Formula & Case & Functional & Remark & Log10 of the uptake rate on bare Si over that on dried SiO2 (400 °C) & Log10 of the uptake rate on bare Si over that on dried SiO2 (500 °C) \\
\hline
bare Si(100), with buckled dimers (p(2×2)) versus dried amorphous SiO2, with strained, exposed Si and 1.4 free OH per nm² & initial uptake of AsH3 with no inhibitor, at 10 Pa precursor & transition-state theory on HSE06-D3(BJ)//r2SCAN+rVV10 (no better than guessing on published processes) & r2SCAN+rVV10 missed its lab check on sticking probabilities; first steps on ideal surfaces, not a film's selectivity; one patch of a glass that a learned potential made; the slab has a lower form; this approach missed its lab check on selectivity & 7.7 & 6.6 \\